DFT results

α-cristobalite SiO2(101) surface with 4.9 single silanol groups/nm², reaction O-Si(SiCl3)Cl2* + Me2NNH2 → O-Si(SiCl3)Cl(NHNMe2)* + HCl (co-reactant's ligand exchange; following O-H* + Si2Cl6 → O-Si(SiCl3)Cl2* + HCl; the grafted Si is bonded to one O of the surface; SiCl3 = trichlorosilyl), lateral cell size 1.63 nm²
functional: RPBE//r2SCAN+rVV10
remark: r2SCAN+rVV10 missed its lab check on barriers; a higher saddle may lie on the way; no saddle was found
ΔE‡ relative to the adsorbed reactants: 0.30 eV